Computed values

crystal; case; theory; remark; energy of the transition state relative to the neutral passivated site alone and HF in the gas [eV]; energy of the final state relative to the neutral passivated site alone and HF in the gas [eV]; reaction energy from separated reactants to separated products [eV]
near-interface Si dangling bond with three O back-bonds at SiO2/Si-strained Si0.5Ge0.5(001); 3.6 Å into the amorphous SiO2 from interface 2, total charge 0, reaction: Si-H + HF → Si-F + H2; HSE06; "one path at one site in one model; not checked against measurements"; 1.42; -1.26; -1.29